Q: What does SCAN give for MoPt [P21/m]?
A: The N(E) within ~0.2 eV of E$_F$ is 0.782 states/eV per atom.

Q: What does HSE give for Zn$_3$Cd$_4$S$_5$Te$_2$ [#160] ((0001)-plane biaxial strain: +1%)?
A: The atomic volume is 26 Å3/atom.

Task: estimate the AK13 result for ordered NaRbS$_{0.5}$Se$_{0.5}$ [#99].
Answer: m$_e$* 0.61 m0

Task: estimate the AM05 result for Be$_2$PN$_3$ [#36] (pressure: 10 GPa).
Answer: atomic volume 7 Å3/atom